Task: estimate the GGA-PBEsol result for W-Si divacancy in WSi2 (space group I4/mmm) (remark: the same calculation in r2SCAN missed its lab check on diffusion in compounds; a lower path may exist; may not be converged with the cell's size).
Answer: Q⊥c (formation plus migration), stoichiometric crystal at 300 °C 7.64 eV and c-axis diffusion activation energy Q, E_f + E_m, stoichiometric composition at 300 °C 9.11 eV

Task: estimate the DD-PBE0 on HSE06 geometries result for Al on Ge's site next to F on O's site in alpha-quartz GeO2 (space group P3121) (charge +1, spin 1/2, about C1 symmetry, nucleus: F with 1 Al at 1.77 Å and 1 Ge at 1.88 Å, part of the defect, 2.87 Å from the atom with the most spin) (remark: HSE06, which gave the structure, may spread the hole too far).
Answer: a_iso(¹⁹F) -8.03 MHz, anisotropic ¹⁹F hyperfine constant b (A∥ = a + 2b) 1.35 MHz and N↑ − N↓ in the atom's Voronoi cell -0.001 electrons

Task: estimate the PBEsol ΔSCF on r²SCAN+rVV10 geometries result for an O atom (in CH3O; bonded to C, and to W of the surface) of reacted Si(nPr)(OMe)3 (split into C5H13O2Si (on W) and CH3O (on W)) on bare W(110) (coverage 0.67 per nm²) (remark: not checked against measurements; other products may be lower).
Answer: core-level O 1s binding-energy shift (relative to O bonded to C and Si in gaseous Si(nPr)(OMe)3, after adding the adsorbate-free surface's work function) -1.76 eV

Q: What does HSE06 on r²SCAN geometries give for an O atom (neighbours Ga at 1.78 Å (which has 4 O), Ga at 1.83 Å (6 O); 3.28 Å from the defect) at an O vacancy holding one H (charge +1; as H on metal; the missing O was bonded to 3 Ga; nearest metals Ga at 1.6 Å, Ga at 1.9 Å, Ga at 3.0 Å, Ga at 3.2 Å and Ga at 3.6 Å) in a-Ga-Zn-O (cation ratio Ga:Zn = 5:1) (remark: such values missed their lab check; a learned potential made the glass; includes a lasting rearrangement of the glass; the sign means little, as η is near 1)?
A: The ¹⁷O quadrupole coupling C_Q (eQV_zz/h) is -4.46 MHz and the electric-field-gradient (EFG) asymmetry η is 0.92.

Q: What does HISS give for an N dangling bond (backed by two Si) with Se in place of the N near the interface of Si3N4 on the polar faces of GaN (2.5 Å into the amorphous Si3N4 from interface 2, the N face, (000-1), of GaN against Si3N4) (remark: one site in one model; the same calculation in HSE06 missed its lab check)?
A: The +2/+1 trap level above the GaN valence band edge is 1.74 eV and the +1/0 trap level above the GaN valence band edge is 2.02 eV.

Q: What does r²SCAN ΔSCF on r²SCAN+rVV10 geometries give for a Ga atom (in C2H6Ga; bonded to 2 C, and to 3 Pt of the surface) of the adsorbed product of the step GaMe3 → GaMe2* + Me* on pristine Pt(111) (coverage 0.94 per nm²) (remark: its lab check passed, but had no case like this; the program warned about the relaxation's electronic state; its calibration, in a metal, may not carry over; the product may have lower forms)?
A: The E_B(Ga 2p3/2) (E_F = 0, calibrated to one experimental line) is 1115.84 eV.

Task: estimate the ωB97X-D3(BJ) result for an intermediate of the gas-phase ligand exchange Pt(acac)2 + AlI3 → Pt(acac)I + Al(acac)I2 (singlet, with both the old and the new bonds, off the path; acac: acetylacetonate).
Answer: S − ΣS(free reactants) at 298 K, 1 bar -179.2 J/(mol K) and sum of Hirshfeld atomic charges Σq over the fragment from reactant 1 0.28 e

Task: estimate the one-shot HSE06 on r²SCAN+rVV10 orbitals and geometries result for a T-phase (P42/nmc) HfO₂ (101) film with 5 layers of metal ions and vacuum on both sides (indexed on a 3.6 × 3.6 × 5.2 Å cell, with 5 H2O taken up on each face per 45 Å² cell) (remark: this method missed its lab check; it may have no barrier to the lower form; some molecules are loosely bound and turn easily; sensitive to the arrangement of H; only metastable; the k-mesh can miss a band edge).
Answer: mean bulk-based ionization potential (IP) of the top and bottom surfaces 6.33 eV

Task: estimate the r2SCAN meta-GGA result for the Si_Ga–V_In complex in IGZO (space group P2/m) (with its cations ordered, on the In site with 6 O neighbours at a mean 2.19 Å, net spin 1 μB at charge -1 and 0 μB at charge -2).
Answer: offset ΔQ of the potential energy curve minima for charge states -1 and -2 1.04 amu^½ Å and peak atomic displacement for the -1/-2 charge-state pair 0.06 Å

Q: What does rev-vdW-DF2 give for CH₃CHOH adsorbed on the Ir(111) surface with 1.9 preadsorbed Cp ligands per nm² (1.61 nm² cell) (remark: the layer has a lower arrangement that the search missed)?
A: The minimum adsorbate–surface C–Ir distance is 2.10 Å, the d(C–H) in the adsorbate is 1.10 Å, the r(C–C) within the adsorbate is 1.51 Å, the d(C–O) in the adsorbate is 1.49 Å and the d(O–H) in the adsorbate is 0.99 Å.

Q: What does rev-vdW-DF2 in Quantum ESPRESSO on VASP's geometries give for a parallel bilayer of CdI2-type PbCl2 midway between AbC AbC and AbC BcA stacking (sites lettered from the bottom, anions in capitals) (remark: not checked against measurements)?
A: The relative energy with respect to AbC AbC stacking is 17.46 meV per unit cell.

Task: estimate the GGA-PBEsol result for the band of the antisymmetric deformation of CH3 bonded to Al (2 modes per cell) at the reacting site after the step AlMe3 → AlMe2* + Me* on ruthenium(0001) carrying a quarter monolayer of oxygen in hcp hollows, (2×2) (1.0 nm² cell) (remark: such values missed their lab check in r2SCAN+rVV10; the product may have lower forms).
Answer: mean harmonic wavenumber weighted by IR intensity 1371 cm^-1

Task: estimate the ωB97M-V//r²SCAN+rVV10 result for the ligand transfer F* + SiCl4 → Cl* + SiFCl3, which hands Cl to a top Ga atom (originally bonded to 5 F) on amorphous GaF₃ (1.39 nm² cell) (remark: not checked against measurements; one site of one small amorphous model).
Answer: initial-state adsorption energy E_ads (negative values indicate binding) -0.52 eV, reaction energy at infinite separation of both reactants and products -0.92 eV, reaction energy from the separated reactants to the adsorbed products, before desorption -1.36 eV and reaction energy of the product desorption step 0.43 eV

Task: estimate the LAK with a full core hole on r²SCAN geometries result for an O atom (neighbours Ga at 1.77 Å (which has 4 O), Ga at 1.80 Å (4 O); 2.2 Å from the defect) at an O vacancy (charge +2; the missing O was bonded to 1 In and 2 Ga; nearest metals Ga at 2.0 Å, In at 2.4 Å, Ga at 2.5 Å, Ga at 3.4 Å and Ga at 3.7 Å) in a-In-Ga-O (cation ratio In:Ga = 1:5) (1 eV broadening, energy scale calibrated to ZnO's measured peak) (remark: such values missed their lab check; a learned potential made the glass; the structure isn't a minimum in HSE06; includes a lasting rearrangement of the glass).
Answer: X-ray absorption onset E_onset at the O K edge (0.25 Mb criterion) 531.26 eV, intensity-weighted mean energy of the O K-edge absorption (528–548 eV) 538.45 eV, energy position of peak 1 of 3 in the O K-edge X-ray absorption near-edge structure 533.0 eV, absorption peak position E_peak at the O K edge (peak 2 of 3) 536.0 eV and hν at O K-edge XAS peak 3 of 3 541.7 eV

Task: estimate the ωB97M-V/SMD//B3LYP-D4 result for the aqueous cleavage of the Si-O bond of SiF-O at a corner of the prism Si6O9, on the edge between its two triangles, whose other corners bear H (a cluster model of SiO2) by H3PO4 (3 further explicit waters, etchant at 1 mol/L, associative path) (remark: this method missed its lab check; the vibrations don't confirm a saddle).
Answer: Δ‡G at 25 °C (greatest increase from the reactants or any preceding local minimum) 66.9 kJ mol⁻¹, log10 of the per-bond transition state theory rate in s⁻¹ at 25 °C in 1 M etchant 1.1 and log_10 of the per-bond second-order Eyring rate constant (M⁻¹ s⁻¹) at 25 °C in the dilute limit 1.1

Q: What does rev-vdW-DF2 give for the band of the antisymmetric C-H stretch of CH3 bonded to Mo and Si (2 modes per cell) at the reacting site after the step SiHMe3 → SiMe3* + H* on bare Mo(110) surface (1.1 nm² cell) (remark: the product may have lower forms)?
A: The bond length averaged over the stretching bonds is 1.103 Å.

Task: estimate the HSE06 hybrid DFT result for an O vacancy (charge +1; the missing O was bonded to 3 Ga; nearest metals Ga at 2.1 Å, Ga at 2.5 Å, Ga at 2.6 Å, Zn at 2.7 Å and Ga at 3.5 Å) in In-Ga-Zn oxide (amorphous, 1:3:2 metal atomic ratio) (remark: not checked against measurements; a learned potential made the glass).
Answer: energy relative to the average of the two neighboring charge states (positive if this form is never stable) 1.25 eV

Task: estimate the RPBE on r²SCAN geometries result for Ga_Ir in iridium monosilicide (space group Pnma) (rich limits set by the pure elements or spontaneous vacancies, ignoring other compounds) (remark: not checked against measurements).
Answer: defect formation energy of dissolved Ga, Ir-rich chemical potentials, bulk Ga reference 1.10 eV and defect formation energy of dissolved Ga, Si-rich chemical potentials, bulk Ga reference -0.23 eV

Q: What does TASK on r²SCAN geometries give for crystalline InGaZnO₄ (R3m) at a substitutional Mn doping level of 1.4×10²¹/cm³ (Ga-site fraction 11.1%) (crystal with Ga and Zn in separate layers, periodic array of neutral dopants, at the undoped r2SCAN lattice, no spin-orbit coupling) (remark: not checked against measurements; one dopant per cell can't show mixed charge states)?
A: The number of mobile carriers per dopant in the bands of the host is 0.00.

Q: What does PBEsol on rescaled r²SCAN geometries give for Pᵢ in aluminum (space group Fm3̄m) (under 1 bar each of PH3 and H2, if no compound forms) (remark: not checked against measurements)?
A: The base-10 logarithm of the solid solubility of phosphorus at 100 °C in atoms per matrix atom is -26.1, the base-10 logarithm of the solid solubility of phosphorus at 400 °C in atoms per matrix atom is -13.7 and the base-10 logarithm of the solid solubility of phosphorus at 800 °C in atoms per matrix atom is -7.8.

Task: estimate the r2SCAN meta-GGA result for Cu substituting for Ti at the Σ13 (510)[001] symmetric tilt grain boundary in rock-salt TiN (substituting for Ti 3.3 Å from the boundary plane, one solute atom per 0.91 nm²) (remark: not checked against measurements).
Answer: segregation energy E_seg (zero: solute substituting in bulk TiN, negative: bound) -0.42 eV

Q: What does GGA-PBEsol give for chlorine interstitial migration in ZB gallium arsenide (path: the lowest for long-range travel, charge -1) (remark: the same calculation in r2SCAN missed its lab check)?
A: The migration volume ΔV_m = ∂E_m/∂P is 3.0 Å³, the dE_m/dε for in-plane biaxial strain, (001) plane (ε > 0 in tension, min. over orientations) is -20 meV/%, the maximum ∂E_m/∂ε_biax over orientations, (001) plane, tensile strain positive is -4 meV/%, the min. dE_m/dε over orientations (uniaxial stress ∥ [110], tensile ε > 0) is -55 meV/% and the upper limit over orientations of the slope of hopping barrier versus tensile strain, uniaxial loading along [110] is 36 meV/%.

Q: What does r2SCAN meta-GGA give for an O atom (bonded to 3 In at 2.06 to 2.09 Å) (the lower in coupling of 2 such) in a-In-Ga-O (cation ratio In:Ga = 3:1) (defect-free, quenched sample 7) (remark: such values missed their lab check; a learned potential made the glass)?
A: The ¹⁷O quadrupole coupling C_Q (eQV_zz/h) is 3.63 MHz and the electric-field-gradient (EFG) asymmetry η is 0.60.

Q: What does HSE06 (relaxed in HSE06) give for self-trapped holes (a peroxide at charge +2) in amorphous Ga-Zn oxide (Ga:Zn = 1:5) (remark: a learned potential made the glass; not checked against measurements, and a related check on crystals missed)?
A: The (+2/0) transition level standard deviation over sites at the upper edge of the valence band is 0.20 eV, the (+2/+1) transition level standard deviation over sites at the upper edge of the valence band is 0.43 eV, the site-to-site spread (1σ) in the +2/0 transition level above E_v for sites at the top of the valence band is 0.21 eV and the site-to-site spread (1σ) in the +2/+1 transition level above E_v for sites at the top of the valence band is 0.44 eV.

Q: What does ωB97X-D3(BJ) give for the abstraction reaction Zn(C₂H₅)₂ + NH₂ → Zn(CH₃CH)(C₂H₅) + NH₃ in the gas phase?
A: The S(TS) − S(separated reactants) at 298 K and 1 bar on the doublet spin surface is -127.8 J/(mol K) and the zero-point energy correction to the activation enthalpy from separated reactants (doublet pathway) is -2.6 kJ mol⁻¹.

Q: What does harmonic transition-state theory on optB88-vdW//rev-vdW-DF2 give for the reaction Ni(CH2CHCH2)(Cp)* → Ni(CH2CHCH2)* + (Cp)* on Ni-terminated δ-Ni2Si(100) (axes b < a < c) precovered with 4.8 I per nm² (1.05 nm² cell) (remark: the same calculation in rev-vdW-DF2 missed its lab check on clean surfaces' barriers; the layer rearranges into a higher form than its reference, and a lower one may exist; may be too fast, as any rise to the separated fragments isn't counted)?
A: The log10(k_f/s⁻¹) at 200 °C is 0.1, the log10(k_f/s⁻¹) at 300 °C is 2.1, the log10(k_f/s⁻¹) at 400 °C is 3.4 and the log10 of the reactive sticking coefficient at 300 °C, neglecting site blocking by the layer is -6.8.

Task: estimate the HSE06 on r²SCAN geometries result for an In atom (neighbours O at 2.05, 2.10, 2.14 and 2.35 Å; H at 1.80 Å; nearest metal Ga at 3.15 Å; 1.8 Å from the defect) at interstitial H (charge -1; as H on metal; nearest metals In at 1.8 Å, In at 2.0 Å, Ga at 3.1 Å, Ga at 3.5 Å and Ga at 3.7 Å) in a-In-Ga-O (cation ratio In:Ga = 1:1) (remark: such values missed their lab check, which had only other elements; a learned potential made the glass; usually not the lowest form at this charge).
Answer: QCC C_Q for In-115 191 MHz and electric-field-gradient (EFG) asymmetry η 0.43

Q: What does optB86b-vdW give for a parallel bilayer of CdI2 in AbC BcA stacking (sites lettered from the bottom, anions in capitals) (remark: not checked against measurements; sensitive to the choice of valence shells)?
A: The relative energy with respect to AbC AbC stacking is 4.19 meV per unit cell and the van der Waals gap (distance between facing atomic planes) is 3.442 Å.

Task: estimate the DD-r²SCAN result for the Cl_O–Ge_Al complex in α-aluminum oxide (in its lowest form at each charge) (remark: not checked against measurements).
Answer: algebraically smallest eigenvalue of P_ij, the elastic dipole tensor, in the 0 charge state (positive if the crystal expands) 27.2 eV, intermediate eigenvalue of the elastic dipole tensor in charge state 0 (positive for lattice expansion) 38.9 eV and highest principal component of the elastic dipole tensor, P_max (charge state 0, positive for expansion of the host) 47.0 eV

Q: What does HISS give for Si on Hf's site near the interface of monoclinic HfO2(001) on amorphous SiO2 (3.9 Å into the monoclinic HfO2 from interface 1, at a site bonded to 7 O) (remark: one site in one model; a metastable level in HSE06; the same calculation in HSE06 missed its lab check)?
A: The (0/-1) charge transition level above the VBM of monoclinic HfO₂ is 5.65 eV and the (-1/-2) charge transition level above the VBM of monoclinic HfO₂ is 5.71 eV.

Q: What does LAK ΔSCF on r²SCAN geometries give for an O atom (neighbours Zn at 2.01 Å (which has 4 O), Zn at 2.03 Å (4 O), In at 2.04 Å (5 O), In at 2.18 Å (6 O)) in amorphous In-Ga-Zn oxide (In:Ga:Zn = 5:1:6) (defect-free, quenched sample 7) (remark: not checked against measurements; a learned potential made the glass)?
A: The core-electron binding energy shift ΔCEBE of O 1s from the O mean in the defect-free film is 0.12 eV.

Q: What does B3LYP-D4/C-PCM give for the transition state in the aqueous cleavage of the Si-C bond of Si(OH)3-CH3 (a cluster model of a low-k organosilicate) by water (no further explicit waters, etchant at 1 mol/L, direct path with no adduct; at this point: Si-O forms, Si-C breaks and H transfer)?
A: The r(Si–C_leaving) is 2.103 Å, the imaginary-mode frequency ν_i (magnitude) is 1317 cm^-1, the incipient Si–O bond length is 1.876 Å and the ∠(forming bond, bond to LG) is 80 degrees.